According to PBE, AgPt2Zn [P4/mmm] (-3% biaxial (001) strain at constant perpendicular cell length) has a frequency of the lowest Γ-point optical mode (negative values denote imaginary frequencies) of 108.6 cm-1.
According to LDA, MnGeO4 [Cmmm] (remark: not the ground state) has a volume per atom of 9.1 Å^3/atom.
At the PET-MAD-S 1.6 (machine-learned potential) level, BrCsFTl [P4mm] shows a formation energy per atom of -1.94 eV per atom.
According to PBE+D3(BJ), ordered In0.25Ga0.75Te [P3m1] has a formation energy per atom of -0.28 eV per atom.
According to PBEsol, Cu2TiW [P4/mmm] has a volume per atom of 13.6 Å^3/atom.
At the PBEsol level, SnSiO4 [I-4] (on the lattice of GeSiO4) shows an electron band mass of 0.53 m0.
According to PBE, barium hydride iodide (BaHI) [P4/nmm] (shear strain of +1.12% between the [100] and [001] directions) has an orientationally averaged effective hole mass (harmonic average) of 0.703 m0, an elastic strain energy of 0.196 meV atom⁻¹ and a shear stress σ_s of 0.186 GPa.
At the r²SCAN+D3(BJ) level, HO2Sc [Cmc21] (at 6 gigapascals) shows a unit-cell parameter a of 3.201 Å, a b of 12.22 Å, a c of 4.017 Å, a mass density of 3.295 g/cm3, a mean distance to the closest neighbouring atom of 1.534 Å and a d_min(Sc–first shell) of 2.056 Å. As measured, HO2Sc (orthorhombic, Cmcm) at ambient pressure has a density of 3.02 g/cm³.
According to r²SCAN+rVV10, PbBeS2 [I4/mcm] has a frequency of the lowest Γ-point optical mode (negative values denote imaginary frequencies) of -57.85 cm-1.
According to PBEsol, monoclinic ZrO2 [P21/c] (+2% uniaxial strain along [001], other dimensions held) has an electron band mass of 1.61 m0.
According to SevenNet-l3i5 (machine-learned potential), Al2BaS6Zr [I-42m] (remark: without LO-TO splitting) has an ω_max(Γ) of 356 cm-1.
According to PBE+D3(BJ), PtSSe [P-6m2] has a mass density of 9.054 g/cm3, a mean distance to the closest neighbouring atom of 2.505 Å, a unit-cell parameter a of 3.486 Å, a c of 10.67 Å and a ⟨d⟩ from the Pt site to its 6 NNs of 2.505 Å.
According to MACE-MPA-0 (machine-learned potential), AlInN3Sc [P3m1] has a formation energy per atom of -0.91 eV per atom.
At the PBEsol level, CoSiTi [P-62m] (uniaxially strained by +1.5% along [0001], zero transverse strain) shows a calculated E_g of 0.00 eV.
According to EAM (force field), CoFeNiPt [Pmmm] (uniaxial [001] strain of +1.6%) has a volume per atom of 11.7 Å^3/atom.
According to PET-OMAD-S (machine-learned potential), copper aluminum ditelluride (CuAlTe2) [P3m1] (remark: without LO-TO splitting) has an ω_max(Γ) of 362 cm-1.
According to MACE-MPA-0 (machine-learned potential), CCdSSi [P3m1] has a volume per atom of 16.6 Å^3/atom.
At the LDA level, CoNiPt [Imm2] (+2% biaxial (001) strain at constant perpendicular cell length) shows a magnetic moment of 0.94 μB per atom.
According to LDA, ordered CuIn0.5Ga0.5O2 [C2/m] (at 7.5 gigapascals) (remark: doubtful) has an orientationally averaged effective hole mass (harmonic average) of 1.415 m0.
At the LDA level, Al4As2BiSb [R3m] shows a formation energy per atom of -0.24 eV per atom.
According to PBEsol, AgAu2 [Cmmm] has a formation energy per atom of 0.01 eV per atom.
At the r2SCAN level, LaRu4P12 [Im-3] shows a volume per atom of 15.5 Å^3/atom.
According to PBE+D3(BJ), Ag2Ga2Se3Te [P3m1] has a volume per atom of 23.2 Å^3/atom.
According to LDA, a 2D sheet of germanium monosulfide (GeS) has an E_vac − E_CBM of 3.52 eV.